DFT results

cubic CoAl (Pm-3m), in compression along [110], other stresses relaxed
functional: r²SCAN
remark: run without spin, though a magnetic state lies lower at the highest stress
shortest Co–Co bond length at peak stress among bonds present in the unstrained crystal: 2.66 Å
max. Co-Co interatomic distance at max. stress (zero-strain neighbor list): 3.10 Å
shortest Al–Al bond length at peak stress among bonds present in the unstrained crystal: 2.66 Å
max. Al-Al interatomic distance at max. stress (zero-strain neighbor list): 3.10 Å
shortest Co–Al bond length at peak stress among bonds present in the unstrained crystal: 2.34 Å
maximum Co–Al bond length at peak stress (bonds as defined in the unstrained crystal): 2.53 Å

hexagonal Co (P63/mmc), in shear on (0001) along [1-100], other stresses relaxed
functional: GGA-PBEsol
shortest Co–Co bond length at peak stress among bonds present in the unstrained crystal: 2.37 Å
max. Co-Co interatomic distance at max. stress (zero-strain neighbor list): 2.62 Å